Simulation summary

r2SCAN+rVV10 predicts that GdGaO₃(001) (Pnma) with a FePt(100) (P4/mmm) overlayer has a shortest distance across of 1.98 Å and an interface dipole of 0.0765 eV.